Calculated properties

tetragonal Ti2Mn2NiRuAl2 [P-4m2] was studied in BEEF-vdW, where its near-Fermi-level density of states (DOS, window half-width ≈ 0.4 eV) equals 0.912 states/eV per atom, its spin polarization near the Fermi level equals -41.78 % and its largest atomic spin magnetic moment equals 2.594 μ_B.
A neutral missing arsenic atom in hexagonal SrIr6SiAs3 [P-6m2] (33-atom cell, from the pure elements) was studied in HSE06 hybrid DFT (remark: doubtful: it includes the strain energy of another functional's geometry), where its defect formation enthalpy ΔHf equals 2.8 eV.